First-principles data

| Formula | Space group | Method | Result |
|---|---|---|---|
| Ni2Rh5Ir2 | P-1 | DFT (r2SCAN) | principal component of the electric field gradient at the iridium site 2.87 ×10²¹ V/m²; EFG asymmetry (Ir) 0.82 |
| Co2Pt | I41/amd | DFT (r2SCAN) | principal component of the electric field gradient at the platinum site 4.85 ×10²¹ V/m²; EFG asymmetry (Pt) 0.89 |
| La12RhIr6 | R-3 | DFT (r2SCAN) | principal component of the electric field gradient at the iridium site -23.4 ×10²¹ V/m²; EFG asymmetry (Ir) 0.52; absolute value of eQV_zz/h at the iridium nucleus 462 MHz; highest-frequency Ir NQR line 241 MHz |
| Pd3AuSn2 | Pmc21 | DFT (r2SCAN) | principal component of the electric field gradient at the gold site -5.67 ×10²¹ V/m²; EFG asymmetry (Au) 0.49; absolute value of eQV_zz/h at the gold nucleus 75.1 MHz; highest-frequency Au NQR line 39.0 MHz |
| Fr2CoCl6 | Fm-3m | r2SCAN+U+rVV10 | principal component of the electric field gradient at the francium site 1.16 ×10²¹ V/m²; EFG asymmetry (Fr) 0.00; principal component of the electric field gradient at the cobalt site 12.6 ×10²¹ V/m²; EFG asymmetry (Co) 0.00; absolute value of eQV_zz/h at the cobalt nucleus 128 MHz; highest-frequency Co NQR line 27.3 MHz |
| CeOsSi | P4/nmm | DFT (r2SCAN) | principal component of the electric field gradient at the osmium site 10.1 ×10²¹ V/m²; EFG asymmetry (Os) 0.00; absolute value of eQV_zz/h at the osmium nucleus 210 MHz; highest-frequency Os NQR line 105 MHz; principal component of the electric field gradient at the silicon site -0.18 ×10²¹ V/m² |
| CaLaAl | C2/m | DFT (r2SCAN) | principal component of the electric field gradient at the calcium site -1.31 ×10²¹ V/m²; EFG asymmetry (Ca) 0.88; absolute value of eQV_zz/h at the calcium nucleus 1.30 MHz; highest-frequency Ca NQR line 0.255 MHz; principal component of the electric field gradient at the lanthanum site 11.8 ×10²¹ V/m²; EFG asymmetry (La) 0.02 |
| ZnIrF6 | P-31c | DFT (r2SCAN) | principal component of the electric field gradient at the iridium site 45.5 ×10²¹ V/m²; EFG asymmetry (Ir) 0.00 |
| Ir2Zn5 | C2/c | DFT (r2SCAN) | principal component of the electric field gradient at the iridium site -9.84 ×10²¹ V/m²; EFG asymmetry (Ir) 0.96; absolute value of eQV_zz/h at the iridium nucleus 194 MHz; highest-frequency Ir NQR line 111 MHz |
| LaNi2PtB | Imma | DFT (r2SCAN) | principal component of the electric field gradient at the platinum site -49.0 ×10²¹ V/m²; EFG asymmetry (Pt) 0.07 |
| stannite Cu2HgGeS4 | I-42m | DFT (r2SCAN) | principal component of the electric field gradient at the mercury site 11.3 ×10²¹ V/m²; EFG asymmetry (Hg) 0.00 |
| CaIrN | P42/mmc | DFT (r2SCAN) | principal component of the electric field gradient at the iridium site -57.5 ×10²¹ V/m²; EFG asymmetry (Ir) 0.10 |
| NdOs2Si2 | I4/mmm | DFT (r2SCAN) | principal component of the electric field gradient at the osmium site 18.7 ×10²¹ V/m²; EFG asymmetry (Os) 0.00; absolute value of eQV_zz/h at the osmium nucleus 389 MHz; highest-frequency Os NQR line 194 MHz |
| Zr2AuIn | P4/mmm | DFT (r2SCAN) | principal component of the electric field gradient at the gold site -18.0 ×10²¹ V/m²; EFG asymmetry (Au) 0.00 |
| Nb2IrAu | P4/mmm | DFT (r2SCAN) | principal component of the electric field gradient at the niobium site 0.13 ×10²¹ V/m²; EFG asymmetry (Nb) 0.00; absolute value of eQV_zz/h at the niobium nucleus 0.970 MHz; highest-frequency Nb NQR line 0.162 MHz; principal component of the electric field gradient at the iridium site 0.26 ×10²¹ V/m²; EFG asymmetry (Ir) 0.00 |
| Ca3Rh2Au | P4/mmm | DFT (r2SCAN) | principal component of the electric field gradient at the gold site -6.67 ×10²¹ V/m²; EFG asymmetry (Au) 0.00; absolute value of eQV_zz/h at the gold nucleus 88.3 MHz; highest-frequency Au NQR line 44.1 MHz |
| KLiHg2I6 | R-3 | r2SCAN+rVV10 | principal component of the electric field gradient at the mercury site 52.0 ×10²¹ V/m² |
| AuVO4 | Cc | r2SCAN+rVV10 | principal component of the electric field gradient at the gold site -9.87 ×10²¹ V/m²; EFG asymmetry (Au) 0.77; absolute value of eQV_zz/h at the gold nucleus 131 MHz; highest-frequency Au NQR line 71.4 MHz |
| HfRhPt2 | P4/mmm | DFT (r2SCAN) | principal component of the electric field gradient at the platinum site -7.07 ×10²¹ V/m²; EFG asymmetry (Pt) 0.25 |
| Sc3Pt4Ge4 | Immm | DFT (r2SCAN) | principal component of the electric field gradient at the platinum site -12.4 ×10²¹ V/m²; EFG asymmetry (Pt) 0.03 |
| EuIr2B2 | Fddd | DFT (r2SCAN) | principal component of the electric field gradient at the iridium site 29.9 ×10²¹ V/m²; EFG asymmetry (Ir) 0.16 |
| CoIr6Pt | C2/m | DFT (r2SCAN) | principal component of the electric field gradient at the platinum site -3.31 ×10²¹ V/m²; EFG asymmetry (Pt) 0.22 |
| Nb2MoIr | P4/mmm | DFT (r2SCAN) | principal component of the electric field gradient at the iridium site -24.5 ×10²¹ V/m²; EFG asymmetry (Ir) 0.00; absolute value of eQV_zz/h at the iridium nucleus 484 MHz; highest-frequency Ir NQR line 242 MHz |
| HfAuZn | P-62m | DFT (r2SCAN) | principal component of the electric field gradient at the hafnium site 8.27 ×10²¹ V/m²; EFG asymmetry (Hf) 0.39; absolute value of eQV_zz/h at the hafnium nucleus 674 MHz; highest-frequency Hf NQR line 142 MHz |
| MgCm2IrO6 | P21/c | DFT (r2SCAN) | principal component of the electric field gradient at the iridium site -24.7 ×10²¹ V/m²; EFG asymmetry (Ir) 0.28 |
| SrMg2Ir | Cmcm | DFT (r2SCAN) | principal component of the electric field gradient at the iridium site 7.02 ×10²¹ V/m²; EFG asymmetry (Ir) 0.89; absolute value of eQV_zz/h at the iridium nucleus 138 MHz; highest-frequency Ir NQR line 77.9 MHz |
| Pt2CuSi4 | R-3m | DFT (r2SCAN) | principal component of the electric field gradient at the platinum site 1.88 ×10²¹ V/m²; EFG asymmetry (Pt) 0.00 |
| BaPtGa | P213 | DFT (r2SCAN) | principal component of the electric field gradient at the platinum site 32.8 ×10²¹ V/m²; EFG asymmetry (Pt) 0.00 |
| HoHg2 | P6/mmm | DFT (r2SCAN) | principal component of the electric field gradient at the mercury site 32.7 ×10²¹ V/m²; EFG asymmetry (Hg) 0.00; absolute value of eQV_zz/h at the mercury nucleus 306 MHz; highest-frequency Hg NQR line 153 MHz |
| Sc3ZrPt4 | I4/mmm | DFT (r2SCAN) | principal component of the electric field gradient at the platinum site 1.83 ×10²¹ V/m²; EFG asymmetry (Pt) 0.75 |
| Rb4AgAuAs2 | C2/m | r2SCAN+rVV10 | principal component of the electric field gradient at the gold site -51.4 ×10²¹ V/m²; EFG asymmetry (Au) 0.10; absolute value of eQV_zz/h at the gold nucleus 679 MHz; highest-frequency Au NQR line 340 MHz |
| CaIrPdSi2 | I-4m2 | DFT (r2SCAN) | principal component of the electric field gradient at the iridium site -10.1 ×10²¹ V/m²; EFG asymmetry (Ir) 0.00 |